First-principles data

GeLa5Rh2 (Fmmm, orthorhombic), As substitutional on Ge, 1/4 substitution by r2SCAN+SOC => DOS near E_F (about ±0.4 eV) 0.842 states/eV per atom
F3FrMn (Pm-3m, cubic), neutral Fr vacancy, 30-atom supercell, referenced to the pure elements by PBEsol => defect formation energy 3.67 eV
Cd3O12Sn3W (R3, rhombohedral), neutral O self-interstitial, 38-atom supercell, referenced to the pure elements by PBEsol => defect formation energy 0.99 eV
ordered GeSe0.25Te0.5S0.25 (Cm, monoclinic) by LDA (remark: doubtful: the gap is so narrow that the bands may be inverted) => electron effective mass 0.27 mₑ